According to PBE, AgAlMo2O8 [P2] (remark: without LO-TO splitting) has a highest optical phonon frequency at Γ of 820 cm^-1.
According to PBE, chalcopyrite BeSiAs₂ (remark: without LO-TO splitting) has a highest optical phonon frequency at Γ of 542 cm^-1.